Calculated properties

Al$_3$Ga$_3$As$_4$Sb$_2$ (010) in No. 8, 18.8 Å film | DFT (PBE) | IP: 4.69 eV
titania-II (100) in No. 60, 6.8 Å film | HSEsol | IP: 8.94 eV [experimental value: TiO2 (anatase, I41/amd): ionisation energy 7.3 eV (valence band maximum relative to vacuum)]
BeGePAs (11$\bar{2}$0) in No. 160, 9.4 Å film | BLYP | IP: 4.77 eV
rutile stannic oxide (100) in No. 136, 7.2 Å film | HSE06@PBE | IP: 9.16 eV [experimental value: SnO2 (P42/mnm): ionisation energy 7.9 eV (valence band maximum relative to vacuum)]
CrSiTe$_3$ (chromium silicon tritelluride), 2D slab | LDA+U | IP: 5.29 eV
Sn$_2$SSe, 2D slab | DFT-LDA (remark: doubtful) | IP: 4.57 eV
InGaPAs in P3m1, (11-20) surface, 4.1 Å film | HSEsol | IP: 6.02 eV
ScInN2, (110) film, about 9 Å thick ({100} on the underlying cubic axes) | DFT (PBEsol) | IP: 3.88 eV
Ta$_2$O$_5$ (tantalum(V) oxide) in No. 65, (010) face, 13.0 Å film | r2SCAN meta-GGA | IP: 5.87 eV
chalcopyrite copper gallium selenide (110) in No. 122, 4.0 Å film | PW91 | IP: 5.52 eV
In$_2$AlSb$_3$ (11$\bar{2}$0) in No. 156, 4.5 Å film | HSE06@PBE | IP: 5.22 eV
GaAl4PSb4 in R3m, (11-20) surface, 4.3 Å film | DFT (PBE) | IP: 5.02 eV